Computed values

Task: estimate the LDA result for MgCdTe2 [P-4m2].
Answer: calculated band gap 1.12 eV

Task: estimate the revPBE result for orthorhombic tridymite (SiO2) [C2221].
Answer: calculated band gap 6.40 eV
Experimentally, SiO2 (phase not stated) has a band gap of 9.0 eV (300 K).

Q: What does HSE06@PBE give for GeSi3 [Pm] (-3% biaxial strain in the (001) plane)?
A: The calculated band gap is 0.64 eV.

Task: estimate the PBE result for monoclinic YInB<sub>2</sub>N<sub>4</sub> [Cm].
Answer: calculated band gap 0.69 eV

Q: What does WC give for trigonal Hf<sub>2</sub>ZrNb<sub>3</sub>N<sub>6</sub> [P3m1] ((0001) plane strained biaxially by -1%)?
A: The calculated band gap is 0.00 eV.

Q: What does PBE give for monoclinic Sc<sub>4</sub>InAl<sub>3</sub>N<sub>8</sub> [C2/m] ([100] axis strained by +1%, remaining dimensions unchanged)?
A: The calculated band gap is 1.06 eV.

Task: estimate the optB88-vdW result for rhombohedral WNbCSi [R3m].
Answer: calculated band gap 0.00 eV

Q: What does HSE06@PBE give for a freestanding sheet of zirconium disulfide (biaxial strain ε<sub>∥</sub> = +2%)?
A: The calculated band gap is 2.45 eV.

Task: estimate the PBEsol result for rhombohedral LaLuScAlO<sub>6</sub> [R3].
Answer: calculated band gap 3.78 eV

Q: What does LAK give for tetragonal Ga<sub>3</sub>AsSb<sub>2</sub> [I-4m2] ((001) plane strained biaxially by -1.5%)?
A: The calculated band gap is 0.25 eV.

Task: estimate the PBE result for WVS2Te2 [P3m1] (biaxial ε∥ = +3%, (0001) plane).
Answer: calculated band gap 0.00 eV

Task: estimate the LDA result for monoclinic Pt<sub>3</sub>NiGe<sub>2</sub>Si<sub>2</sub> [Pm] ((001) plane strained biaxially by -4.5%).
Answer: calculated band gap 0.00 eV